1. YPt$_{2}$In (space group Fm$\bar{3}$m, No. 225): r²SCAN density 12.76 g/cm³, energy above the convex hull of competing phases 85 meV per atom, atomization energy per atom 5.46 eV atom⁻¹, N(E$_{F}$) 0.42 per eV per atom
2. MgSnSe (space group P4/nmm, No. 129): r2SCAN+rVV10 density 5.41 g/cm³, energy above the convex hull of competing phases 81 meV per atom, atomization energy per atom 3.56 eV atom⁻¹, N(E$_{F}$) 0.15 per eV per atom
3. FeRu$_{3}$Al$_{2}$ (space group P$\bar{3}$m1, No. 164): r²SCAN density 8.71 g/cm³, energy above the convex hull of competing phases 11 meV per atom, atomization energy per atom 5.62 eV atom⁻¹, N(E$_{F}$) 0.73 per eV per atom
4. LuCo$_{4}$Ge$_{2}$ (space group P4$_{2}$/mnm, No. 136): r²SCAN largest local moment 1.65 μB, saturation magnetic polarisation J$_{s}$ 0.73 T, absolute value of the spin polarization at E$_{F}$ 40 %, energy change from FM to the most stable non-FM ordering 59 meV per magnetic atom
5. alpha-B2O3 (space group P3121): diffusion Monte Carlo on cohesion (with LDA's fixed nodes) E$_{coh}$ (DMC) 6.71 eV atom⁻¹ [lab value: cohesive energy = 6.4718 eV per atom (hexagonal, 0 K)]
6. NaBa$_{3}$Sc$_{2}$InAs$_{2}$O$_{5}$ (space group I$\bar{4}$m2, No. 119), (103) slab: r²SCAN (remark: may be polar) surface energy per unit area 0.8 J/m²
7. molybdenum diphosphide (space group P6$_{3}$/mmc, No. 194), nonmagnetic calculation: r2SCAN+rVV10 volume per atom 16 Å3/atom
8. Nb$_{3}$Zn (space group Pm$\bar{3}$n, No. 223), (111) slab: r²SCAN work function 3.8 eV
9. magnesium dimolybdate (space group P2$_{1}$/c, No. 14), (11$\bar{2}$) slab: r2SCAN+rVV10 (remark: perhaps lowered by a distortion) surface energy per unit area 0.5 J/m²
10. Hf3CdB4 (space group P-6m2), (0001) surface: r²SCAN surface energy per unit area 1.6 J/m²
11. BaCeCl5 (space group C2/c): r2SCAN+U (remark: the magnetic order is undecided) largest local moment 0.99 μB, saturation magnetic polarisation J$_{s}$ 0.06 T, energy change from FM to the most stable non-FM ordering 0.0 meV per magnetic atom
12. TaNi$_{4}$CuZn$_{3}$Ga (space group R3m, No. 160): r²SCAN E$_{f}$ -0.3 eV atom⁻¹
13. MgNiH$_{2}$ (space group P4/mmm, No. 123): r²SCAN density 4.19 g/cm³, energy above the convex hull of competing phases 58 meV per atom, atomization energy per atom 2.96 eV atom⁻¹, N(E$_{F}$) 0.17 per eV per atom
14. Mn2Al2O7 (space group P-1): HSE06 calculated E$_{gap}$ 2.9 eV
15. HfSn$_{3}$ (space group Pmmm, No. 47): r²SCAN E$_{f}$ -0.2 eV atom⁻¹
16. GdB2C (space group Pbam): r²SCAN density 7.18 g/cm³, energy above the convex hull of competing phases 9 meV per atom, atomization energy per atom 6.55 eV atom⁻¹, N(E$_{F}$) 0.20 per eV per atom
17. CoFeSc$_{2}$GaO$_{7}$ (space group P6$_{3}$mc, No. 186): r2SCAN+U largest local moment 3.80 μB, saturation magnetic polarisation J$_{s}$ 0.00 T, energy change from FM to the most stable non-FM ordering -128 meV per magnetic atom
18. CaZn$_{2}$F$_{6}$ (space group P$\bar{3}$1m, No. 162): AFQMC on cohesion (with the RPA's size correction) AFQMC cohesive energy 4.20 eV atom⁻¹, relative correlation contribution to the cohesive energy 25 %
19. Al$_{2}$WO$_{6}$ (space group P4$_{2}$/mnm, No. 136): G0W0 from r2SCAN smallest direct quasiparticle gap from G0W0 on top of r2SCAN 3.50 eV, offset of the smallest direct gap above the band gap in G0W0 starting from r2SCAN 0.00 eV
20. Zn$_{4}$InP$_{5}$ (space group Pnma, No. 62): r2SCAN+rVV10 calculated E$_{gap}$ 0.3 eV
21. rocksaline MgMoN$_{2}$: HSE06 calculated minimum direct energy gap 2.38 eV
22. Bi$_{2}$MnHfS$_{6}$ (space group P2$_{1}$/c, No. 14): r2SCAN+rVV10 E$_{f}$ -1.0 eV atom⁻¹
23. Pb$_{2}$SbBr (space group R$\bar{3}$m, No. 166): r2SCAN+rVV10 elastic shear modulus 19 GPa, Young's modulus E 50 GPa
24. NiHf$_{2}$GeTe$_{5}$ (space group P6$_{3}$/mmc, No. 194): r2SCAN+rVV10 volume per atom 26 Å3/atom
25. wurtz-stannite Ag$_{2}$CdGeS$_{4}$: r²SCAN E$_{f}$ -0.4 eV atom⁻¹
26. Sr$_{2}$YPSe$_{6}$ (space group P$\bar{1}$, No. 2): r²SCAN calculated E$_{gap}$ 1.8 eV
27. RuTaO$_{5}$ (space group Pbam, No. 55), (021) slab: r²SCAN surface energy per unit area 0.7 J/m²
28. Ti$_{3}$Fe$_{4}$Ge$_{6}$ (space group P2$_{1}$/m, No. 11): PBEsol E$_{f}$ -0.3 eV atom⁻¹
29. Li4Co3CrO8 (space group R-3m): r2SCAN+U volume per atom 8 Å3/atom
30. CaTiVCoCu (space group P$\bar{3}$m1, No. 164): r²SCAN volume per atom 19 Å3/atom
31. Pt$_{3}$P$_{7}$ (space group Pc, No. 7): r2SCAN+rVV10 E$_{f}$ -0.7 eV atom⁻¹
32. RuTaO$_{4}$ (space group I4$_{1}$md, No. 109): r²SCAN elastic shear modulus 100 GPa, Young's modulus E 264 GPa